DFT results

[DFT (r2SCAN)] Ga3O4 in Pnnm, orthorhombic: calculated direct band gap = 2.93 eV
[r2SCAN+U+rVV10] GaRhO2(SeO3) in Pna21, orthorhombic, spin-unpolarized: calculated direct band gap = 1.38 eV
[hybrid DFT (HSE06)] Be2Al2O5 in C2/c: calculated direct band gap = 8.27 eV
[hybrid DFT (HSE06)] RbAu in Fm-3m, cubic: calculated direct band gap = 2.65 eV, calculated SOC-corrected band gap = 2.60 eV